First-principles data

Q: What does r2SCAN+SOC give for intermetallic VCuPd₂ [#123] (remark: doubtful: the cell and its end members may not have kept one structure)?
A: The formation energy referenced to the P4/mmm phases of VCu₃ and VPd₃ is -67.17 meV/atom.